Computed values

compound; space group; system; theory; remark; result
ThSe3 (thorium triselenide); P21/m; for T = 300 K; r²SCAN+rVV10; -; "median vg of heat-carrying phonons along the direction of lowest κ 0.96 km s⁻¹; median lifetime of the phonons responsible for heat conduction along the hardest heat-flow direction 53 ps"
CdSiSb2; I-42d; -; r2SCAN; -; "hole Fröhlich polaron binding energy 1 meV; electron Fröhlich polaron binding energy 1 meV"
NaTlO2; R-3m; for T = 300 K; r2SCAN; -; "phonon frequency at 50% of cumulative κ_lat (grain size 100 nm) 82 cm⁻¹; phonon frequency at 90% of cumulative κ_lat (grain size 100 nm) 246 cm⁻¹"
CuInGeSe4; I-4; -; HSE06 with spin–orbit coupling; -; intrinsic carrier concentration at 900 K 1.3e+15 cm^-3
BaAl2O4 (barium aluminate); Ama2; -; r2SCAN; signs depend on the cell's orientation; "second-order nonlinear coefficient d33 -1.05 pm/V; second-order nonlinear coefficient d32 0.85 pm/V; second-order nonlinear coefficient d31 0.34 pm/V"
Pb4Zr3TiO12 (PZT 75/25); I4mm; O(1s) photoemission peak; HSE06; -; binding energy below the valence band edge 526.79 eV
SnGeO3; R-3; at 300 K; r²SCAN+rVV10; -; "median heat-carrier MFP 200 nm; median group speed of heat-conducting phonon modes 3.2 km s⁻¹; median τ of heat-carrying phonons 57 ps"
ZnCr2Se2S2; F-43m; -; r2SCAN; without LO-TO splitting; maximum zone-center phonon frequency (no LO-TO splitting) 361 cm⁻¹
Ba2CrTaO6; P63/mmc; for T = 600 K; r²SCAN+U; -; "lattice thermal conductivity 3.1 W/m-K; monoisotopic lattice thermal conductivity 3.1 W/m-K; phonon thermal conductivity for a grain size of 100 nm 2.5 W/m-K; phonon thermal diffusivity 1.1 mm²/s; CV/V 2.88 MJ/(m³ K); specific-heat-weighted anharmonic phonon linewidth in percent of frequency 3.0"
In2IrO6; P42/mnm; -; r2SCAN; without LO-TO splitting; maximum zone-center phonon frequency (no LO-TO splitting) 757 cm⁻¹
Ca5Al2P6; Pbam; free holes; HSE06 with spin–orbit coupling; -; "thermopower at room temperature for a doping level of 1e+18 cm⁻³ 584 μV/K; thermopower at room temperature for a doping level of 1e+19 cm⁻³ 386 μV/K; thermopower at room temperature for a doping level of 1e+20 cm⁻³ 190 μV/K; thermopower at room temperature for a doping level of 1e+21 cm⁻³ 14 μV/K"
Sr2MnHfO6; I4/m; for T = 600 K; r²SCAN+U; -; "median heat-carrier MFP 1.2 nm; median group speed of heat-conducting phonon modes 2.6 km s⁻¹; median τ of heat-carrying phonons 0.49 ps"